Calculated properties

Formula, System, Functional, Remark, Result
the reaction CHCHCHCHCCHC* → CCHCHCHCCHC* + H* on Ru(10-11), -, harmonic transition-state theory on optB88-vdW//rev-vdW-DF2, the same calculation in rev-vdW-DF2 missed its lab check on barriers, log₁₀ of the forward rate constant kf (s⁻¹) at 200 °C 11.0; log₁₀ of the forward rate constant kf (s⁻¹) at 300 °C 11.5; log₁₀ of the forward rate constant kf (s⁻¹) at 400 °C 11.8; log10 of the backward rate constant in site⁻¹ s⁻¹ at 300 °C and unit coverages 5.7
NH* → H* + N* on Co(0001), -, harmonic transition-state theory on RPBE//rev-vdW-DF2, -, log₁₀ of the forward rate constant kf (s⁻¹) at 200 °C 0.8; log₁₀ of the forward rate constant kf (s⁻¹) at 300 °C 3.0; log₁₀ of the forward rate constant kf (s⁻¹) at 400 °C 4.6; log10 of the backward rate constant in site⁻¹ s⁻¹ at 300 °C and unit coverages 4.1
"SiI2_ad → SiI_ad + I_ad on δ-Ni2Si (100) (Ni-terminated, axes b < a < c)", -, harmonic transition-state theory on r2SCAN+rVV10//rev-vdW-DF2, the same calculation in rev-vdW-DF2 missed its lab check on barriers; a bond is so stretched that an adsorbate may be little more than its pieces; the saddle has no imaginary mode on a rigid slab, log₁₀ of the forward rate constant kf (s⁻¹) at 200 °C 12.3; log₁₀ of the forward rate constant kf (s⁻¹) at 300 °C 12.2; log₁₀ of the forward rate constant kf (s⁻¹) at 400 °C 12.2; log10 of the backward rate constant in site⁻¹ s⁻¹ at 300 °C and unit coverages 7.6
MoCl4* + H* → MoCl3* + HCl* on Mo(110) (10.7 H/nm² precoverage), A = 1.12 nm², harmonic transition-state theory on rev-vdW-DF2, "this method missed its lab check on clean surfaces' barriers; it may split as it lands; the barrier may be too high, as the path starts above the reactants' lowest state; only an estimate, as no saddle converged; may be too fast, as any rise to the separated fragments isn't counted", "log10 k_fwd (s⁻¹ per site, unit coverages) at 200 °C -13.7; log10 k_fwd (s⁻¹ per site, unit coverages) at 300 °C -8.9; log10 k_fwd (s⁻¹ per site, unit coverages) at 400 °C -5.5"
reaction RhO(cod)* → Rh(cod)* + O* on Rh(111), "cod: 1,5-cyclooctadiene", harmonic transition-state theory on optB88-vdW//rev-vdW-DF2, the same calculation in rev-vdW-DF2 missed its lab check on barriers, log₁₀ of the forward rate constant kf (s⁻¹) at 200 °C 11.6; log₁₀ of the forward rate constant kf (s⁻¹) at 300 °C 11.8; log₁₀ of the forward rate constant kf (s⁻¹) at 400 °C 11.9; log10 of the backward rate constant in site⁻¹ s⁻¹ at 300 °C and unit coverages 10.4
SiHBr* → SiBr* + H* on the Si-terminated (10-11) surface of hexagonal MoSi2, -, harmonic transition-state theory on r2SCAN+rVV10//rev-vdW-DF2, the same calculation in rev-vdW-DF2 missed its lab check on barriers, log₁₀ of the forward rate constant kf (s⁻¹) at 200 °C 13.0; log₁₀ of the forward rate constant kf (s⁻¹) at 300 °C 13.1; log₁₀ of the forward rate constant kf (s⁻¹) at 400 °C 13.1; log10 of the backward rate constant in site⁻¹ s⁻¹ at 300 °C and unit coverages 7.8
the reaction SiCl3F* → SiCl3* + F* on Si-terminated Mo3Si(110), -, harmonic transition-state theory on rev-vdW-DF2, this method missed its lab check on barriers; DFT didn't follow the whole path, log₁₀ of the forward rate constant kf (s⁻¹) at 200 °C 7.6; log₁₀ of the forward rate constant kf (s⁻¹) at 300 °C 8.3; log₁₀ of the forward rate constant kf (s⁻¹) at 400 °C 8.9; log10 of the backward rate constant in site⁻¹ s⁻¹ at 300 °C and unit coverages 0.8; log10 of the reaction probability per gas-surface collision at 300 °C -4.5
"CoSi2(110), Co/Si-terminated: cyclo[CH(SiCl)CHCHCHCH]* → cyclo[CH(Si)CHCHCHCH]* + Cl*", -, harmonic transition-state theory on optB88-vdW//rev-vdW-DF2, the same calculation in rev-vdW-DF2 missed its lab check on barriers, log₁₀ of the forward rate constant kf (s⁻¹) at 200 °C 8.3; log₁₀ of the forward rate constant kf (s⁻¹) at 300 °C 9.4; log₁₀ of the forward rate constant kf (s⁻¹) at 400 °C 10.2; log10 of the backward rate constant in site⁻¹ s⁻¹ at 300 °C and unit coverages 9.0
"surface reaction CH2CHCC_ads → CHCHCC_ads + H_ads on CoAl(110), Al/Co termination", -, harmonic transition-state theory on RPBE//rev-vdW-DF2, -, log₁₀ of the forward rate constant kf (s⁻¹) at 200 °C 11.5; log₁₀ of the forward rate constant kf (s⁻¹) at 300 °C 11.8; log₁₀ of the forward rate constant kf (s⁻¹) at 400 °C 12.1; log10 of the backward rate constant in site⁻¹ s⁻¹ at 300 °C and unit coverages 7.4
the reaction TiF4* + SiI3* → TiF3* + SiFI3* on Si-terminated C54-TiSi2(111), -, harmonic transition-state theory on RPBE//rev-vdW-DF2, DFT didn't follow the whole path; further bonds break past the saddle, "log10 k_fwd (s⁻¹ per site, unit coverages) at 200 °C -4.9; log10 k_fwd (s⁻¹ per site, unit coverages) at 300 °C -2.0; log10 k_fwd (s⁻¹ per site, unit coverages) at 400 °C 0.0; log10 of the backward rate constant in site⁻¹ s⁻¹ at 300 °C and unit coverages 5.4"
"surface reaction C2H2_ads → CHC_ads + H_ads on TiN(100), N/Ti termination", -, harmonic transition-state theory on optB88-vdW//rev-vdW-DF2, the same calculation in rev-vdW-DF2 missed its lab check on barriers, log₁₀ of the forward rate constant kf (s⁻¹) at 200 °C 4.8; log₁₀ of the forward rate constant kf (s⁻¹) at 300 °C 6.5; log₁₀ of the forward rate constant kf (s⁻¹) at 400 °C 7.7; log10 of the backward rate constant in site⁻¹ s⁻¹ at 300 °C and unit coverages 6.2; log10 of the reaction probability per gas-surface collision at 300 °C -4.8
the reaction CCCCC* → CCCC* + C* on Ru/Si-terminated CsCl-type RuSi(110), -, harmonic transition-state theory on rev-vdW-DF2, this method missed its lab check on barriers, log₁₀ of the forward rate constant kf (s⁻¹) at 200 °C -5.5; log₁₀ of the forward rate constant kf (s⁻¹) at 300 °C -2.4; log₁₀ of the forward rate constant kf (s⁻¹) at 400 °C -0.2
"surface reaction AlH(CH3)2F_ads → AlH(CH3)2_ads + F_ads on RhAl(110), Al/Rh termination", -, harmonic transition-state theory on rev-vdW-DF2, this method missed its lab check on barriers; a pose with a barely broken bond is lower, log₁₀ of the forward rate constant kf (s⁻¹) at 200 °C 5.3; log₁₀ of the forward rate constant kf (s⁻¹) at 300 °C 6.6; log₁₀ of the forward rate constant kf (s⁻¹) at 400 °C 7.6
"surface reaction CH3Cl_ads → CH3_ads + Cl_ads on Al3Sc(111), Al/Sc termination", -, harmonic transition-state theory on RPBE//rev-vdW-DF2, -, log₁₀ of the forward rate constant kf (s⁻¹) at 200 °C 8.0; log₁₀ of the forward rate constant kf (s⁻¹) at 300 °C 9.1; log₁₀ of the forward rate constant kf (s⁻¹) at 400 °C 9.8; log10 of the backward rate constant in site⁻¹ s⁻¹ at 300 °C and unit coverages -3.3; log10 of the reaction probability per gas-surface collision at 300 °C -5.3
the reaction Al(Me-amd)(CH3)* → Al(Me-amd)* + CH3* on Al-terminated θ-CuAl2(001) precovered with 8.2 N per nm², "1.46 nm² cell, Me-amd: N,N'-dimethylacetamidinate", harmonic transition-state theory on rev-vdW-DF2, this method missed its lab check on clean surfaces' barriers; the surface itself rearranges; the saddle has no imaginary mode on a rigid slab; the search may have missed a lower arrangement of the layer; may include a further rebuilding of the surface, log₁₀ of the forward rate constant kf (s⁻¹) at 200 °C -2.8; log₁₀ of the forward rate constant kf (s⁻¹) at 300 °C -0.2; log₁₀ of the forward rate constant kf (s⁻¹) at 400 °C 1.7; log10 of the backward rate constant in site⁻¹ s⁻¹ at 300 °C and unit coverages 5.5
surface reaction CH3NHCH_ads → CH3NHC_ads + H_ads on single-crystal Ir(111), -, harmonic transition-state theory on rev-vdW-DF2, this method missed its lab check on barriers, log₁₀ of the forward rate constant kf (s⁻¹) at 200 °C 6.3; log₁₀ of the forward rate constant kf (s⁻¹) at 300 °C 7.6; log₁₀ of the forward rate constant kf (s⁻¹) at 400 °C 8.5; log10 of the backward rate constant in site⁻¹ s⁻¹ at 300 °C and unit coverages 2.3
MoOCl* decomposition to MoCl* + O* over Mo/N-terminated β-Mo2N(001), -, harmonic transition-state theory on r2SCAN+rVV10//rev-vdW-DF2, the same calculation in rev-vdW-DF2 missed its lab check on barriers, log₁₀ of the forward rate constant kf (s⁻¹) at 200 °C -5.6; log₁₀ of the forward rate constant kf (s⁻¹) at 300 °C -2.3; log₁₀ of the forward rate constant kf (s⁻¹) at 400 °C 0.0; log10 of the backward rate constant in site⁻¹ s⁻¹ at 300 °C and unit coverages 8.6
"Al(CH3CH(CH3)O)I dissociation to Al(CH3CH(CH3)O) + I on γ-TiAl(110) (Al-terminated, all species adsorbed)", -, harmonic transition-state theory on rev-vdW-DF2, this method missed its lab check on barriers, log₁₀ of the forward rate constant kf (s⁻¹) at 200 °C 5.6; log₁₀ of the forward rate constant kf (s⁻¹) at 300 °C 6.8; log₁₀ of the forward rate constant kf (s⁻¹) at 400 °C 7.7; log10 of the backward rate constant in site⁻¹ s⁻¹ at 300 °C and unit coverages 12.0
the reaction SiCl3F* → SiCl2F* + Cl* on Si-terminated Mo5Si3(110), -, harmonic transition-state theory on rev-vdW-DF2, this method missed its lab check on barriers, log₁₀ of the forward rate constant kf (s⁻¹) at 200 °C 6.1; log₁₀ of the forward rate constant kf (s⁻¹) at 300 °C 7.1; log₁₀ of the forward rate constant kf (s⁻¹) at 400 °C 7.9; log10 of the backward rate constant in site⁻¹ s⁻¹ at 300 °C and unit coverages -5.4; log10 of the reaction probability per gas-surface collision at 300 °C -6.0
"cleavage of bromine from surface-bound SiHBr3, with SiHBr2 and Br both staying adsorbed, on tetragonal WSi2(112) terminated by silicon", -, harmonic transition-state theory on RPBE//rev-vdW-DF2, "the reactant is unbound in this method, so this means little", log₁₀ of the forward rate constant kf (s⁻¹) at 200 °C 7.3; log₁₀ of the forward rate constant kf (s⁻¹) at 300 °C 8.2; log₁₀ of the forward rate constant kf (s⁻¹) at 400 °C 8.9
reaction Ir(Me-amd)(CO)2* → Ir(CO)2* + Me-amd* on Si-terminated IrSi(011) (axes b < a < c), "Me-amd: N,N'-dimethylacetamidinate", harmonic transition-state theory on RPBE//rev-vdW-DF2, -, log₁₀ of the forward rate constant kf (s⁻¹) at 200 °C 10.0; log₁₀ of the forward rate constant kf (s⁻¹) at 300 °C 10.5; log₁₀ of the forward rate constant kf (s⁻¹) at 400 °C 10.8; log10 of the backward rate constant in site⁻¹ s⁻¹ at 300 °C and unit coverages -2.0; log10 of the reaction probability per gas-surface collision at 300 °C 0.0
acac* → CH3CCHC(CH3)O* + O* step on the Co/Si-terminated (100) facet of CoSi, acac: acetylacetonate, harmonic transition-state theory on r2SCAN+rVV10//rev-vdW-DF2, "the same calculation in rev-vdW-DF2 missed its lab check on barriers; the barrier may be too low, as DFT didn't follow the whole path; the slab's lower magnetic state isn't used", log₁₀ of the forward rate constant kf (s⁻¹) at 200 °C 3.3; log₁₀ of the forward rate constant kf (s⁻¹) at 300 °C 4.8; log₁₀ of the forward rate constant kf (s⁻¹) at 400 °C 5.9; log10 of the backward rate constant in site⁻¹ s⁻¹ at 300 °C and unit coverages 4.2
reaction CNH2* → NH2* + C* on Si-terminated TiSi(210) (axes b < c < a), -, harmonic transition-state theory on rev-vdW-DF2, this method missed its lab check on barriers, log₁₀ of the forward rate constant kf (s⁻¹) at 200 °C -4.0; log₁₀ of the forward rate constant kf (s⁻¹) at 300 °C -0.9; log₁₀ of the forward rate constant kf (s⁻¹) at 400 °C 1.3
reaction TaCp(CO)3* → Ta(CO)3* + (Cp)* on Al-terminated Al3Ta(110), -, harmonic transition-state theory on rev-vdW-DF2, "this method missed its lab check on barriers; the path may rise further; only an estimate, as no saddle converged", log₁₀ of the forward rate constant kf (s⁻¹) at 200 °C -3.0; log₁₀ of the forward rate constant kf (s⁻¹) at 300 °C -0.1; log₁₀ of the forward rate constant kf (s⁻¹) at 400 °C 1.9; log10 of the backward rate constant in site⁻¹ s⁻¹ at 300 °C and unit coverages -0.5
dissociation of adsorbed CH3CCH into adsorbed CH3C and CH on the Al-terminated Al3Ti(110) surface, -, harmonic transition-state theory on rev-vdW-DF2, this method missed its lab check on barriers, log₁₀ of the forward rate constant kf (s⁻¹) at 200 °C 3.2; log₁₀ of the forward rate constant kf (s⁻¹) at 300 °C 4.9; log₁₀ of the forward rate constant kf (s⁻¹) at 400 °C 6.2; log10 of the backward rate constant in site⁻¹ s⁻¹ at 300 °C and unit coverages 7.2; log10 of the reaction probability per gas-surface collision at 300 °C 0.0
the reaction Al(iPr-amd)(C2H5)2* → Al(iPr-amd)(C2H5)* + C2H5* on Al/Ni-terminated NiAl(110), "iPr-amd: N,N'-diisopropylacetamidinate", harmonic transition-state theory on rev-vdW-DF2, this method missed its lab check on barriers, log₁₀ of the forward rate constant kf (s⁻¹) at 200 °C 2.6; log₁₀ of the forward rate constant kf (s⁻¹) at 300 °C 4.1; log₁₀ of the forward rate constant kf (s⁻¹) at 400 °C 5.1; log10 of the backward rate constant in site⁻¹ s⁻¹ at 300 °C and unit coverages 2.2; log10 of the reaction probability per gas-surface collision at 300 °C -6.8
surface reaction Hf(N(CH3)2)_ads → Hf_ads + N(CH3)2_ads on Hf/N-terminated HfN(100), -, harmonic transition-state theory on rev-vdW-DF2, this method missed its lab check on barriers; the program warned about an electronic state, log₁₀ of the forward rate constant kf (s⁻¹) at 200 °C -0.2; log₁₀ of the forward rate constant kf (s⁻¹) at 300 °C 2.1; log₁₀ of the forward rate constant kf (s⁻¹) at 400 °C 3.6; log10 of the backward rate constant in site⁻¹ s⁻¹ at 300 °C and unit coverages 8.6
the reaction SiBrN(CH3)2* → N(CH3)2* + SiBr* on Si-terminated NbSi2(10-12), -, harmonic transition-state theory on rev-vdW-DF2, this method missed its lab check on barriers, log₁₀ of the forward rate constant kf (s⁻¹) at 200 °C 9.2; log₁₀ of the forward rate constant kf (s⁻¹) at 300 °C 10.0; log₁₀ of the forward rate constant kf (s⁻¹) at 400 °C 10.5; log10 of the backward rate constant in site⁻¹ s⁻¹ at 300 °C and unit coverages 6.8